Computed values

crystal & case & method & remark & reaction enthalpy ΔH at T = 298 K [eV] \\
\hline
reaction 2 AlH3(N(CH3)3)(g) + MoO2Cl2(g) → Mo(s) + 2 AlCl(g) + N(CH3)3(g) + HCN(g) + 2 CO(g) + 7 H2(g) & - & CCSD(T) with measured sublimation enthalpies & - & 4.77 \\
reaction Ru(C6H6)(chd)(g) → Ru(s) + 2 C6H6(g) + H2(g) & chd: 1,3-cyclohexadiene & ωB97M-V with measured sublimation enthalpies & this method missed its lab check & -1.44 \\